Computed values

1. rhombohedral BiRbS2 in R3m, rhombohedral, on the lattice of CsBiS2: r2SCAN theoretical smallest direct gap 2.116 eV
2. V2CGe MAX phase: r2SCAN theoretical band gap 0.0 eV [lab value: band gap 0 eV (MAX phase, a metal, no gap)]
3. orthorhombic Ba4SeSH4 in Cmmm, orthorhombic: WC (remark: doubtful: it includes the strain energy of another functional's geometry) energy of mixing from Ba2SeH2 and Ba2SH2 in the I4/mmm structure 3.796 meV/atom
4. trigonal Bi2TiHf3P2 in P3m1, trigonal: HSE06 energy of formation -0.9 eV per atom
5. orthorhombic Pd3Ta in Pmmn, orthorhombic: MACE-MPA-0 (machine-learned potential) bulk modulus 200 GPa
6. VTa in P4/nmm, on the lattice of VW: PBEsol density of states within about 0.2 eV of the Fermi level 1.378 states/eV per atom, mean Fermi velocity 4.320 10⁵ m/s, Drude plasma energy (mean over directions) 7.894 eV, Drude plasma energy (in the basal plane) 7.874 eV, Drude plasma energy (along c) 7.933 eV, resistivity times mean free path, ρλ (mean over directions) 4.200 10⁻¹⁶ Ω m²
7. monoclinic Al6SbAs5 in Cm, monoclinic: PET-MAD-S 1.6 (machine-learned potential) shear modulus (Hill average) 33.97 GPa, Young's modulus (Hill average) 86.50 GPa, Poisson's ratio (Hill average) 0.273, Vickers hardness (empirical estimate) 5.129 GPa, longitudinal speed of sound in a polycrystal 5.432 km/s, transverse speed of sound in a polycrystal 3.034 km/s
8. tetragonal Ni5GeAs in P4/mmm, tetragonal: r2SCAN density 8.777 g/cm³, mean distance to the nearest neighbour 2.377 Å, lattice constant a 3.632 Å, lattice constant c 6.326 Å, mean distance from the Ge site to its 12 nearest neighbours 2.514 Å
9. triclinic InAgGeTeS3 in P1, triclinic: PBEsol (remark: doubtful) hole mass (harmonic mean over directions) 0.966 m_e
10. SrAu2Te2 in I4/mmm: WC density of states within about 0.2 eV of the Fermi level 0.177 states/eV per atom
11. orthorhombic ordered Sn0.1Ge0.9 in Imm2, orthorhombic: HSE06 energy of formation 0.0 eV per atom
12. orthorhombic MoSiB4 in Immm, orthorhombic, on the lattice of MoAlB4: PBEsol mean distance to the nearest neighbour 1.899 Å, mean distance from the Si site to its 12 nearest neighbours 2.375 Å
13. CaIr2BP in I4mm: MS-B86bl density of states within about 0.2 eV of the Fermi level 0.245 states/eV per atom
14. orthorhombic ZrHf2N in Immm, orthorhombic: r2SCAN density of states within about 0.2 eV of the Fermi level 0.533 states/eV per atom, mean Fermi velocity 3.436 10⁵ m/s, Drude plasma energy (mean over directions) 3.526 eV, resistivity times mean free path, ρλ (mean over directions) 17.25 10⁻¹⁶ Ω m²
15. cubic AuNiMg2 in Fm-3m, cubic: r2SCAN volume 16 Å³ per atom
16. trigonal ordered In0.5Al0.5Sb in P3m1, trigonal: r2SCAN lattice constant a 4.483 Å, lattice constant c 7.400 Å, density 4.967 g/cm³, mean distance to the nearest neighbour 2.717 Å, mean distance from Al to its 4 nearest neighbours 2.709 Å